When Cd31Be8RhTe40 [P1, no. 1] is calculated with r2SCAN+rVV10, the B_0 is 46 GPa.
We ran r2SCAN+rVV10 on CaInBr3 [Cmcm, no. 63] and found that its B_0 is 24 GPa.